Computed values

We ran HSE06 on a C_Al-La_Al pair in alpha-Al₂O₃ (space group R3̄c) (charge +2, spin 1/2, about C1 symmetry, nucleus: Al with 5 O at 1.79 to 1.97 Å, 2.69 Å from the atom with the most spin) (remark: the isotropic part lacks core polarization) and found that its principal ²⁷Al hyperfine value (smallest in size) is -10.1 MHz, its principal ²⁷Al hyperfine value (middle in size) is -11.6 MHz and its principal ²⁷Al hyperfine value (largest in size) is -12.8 MHz.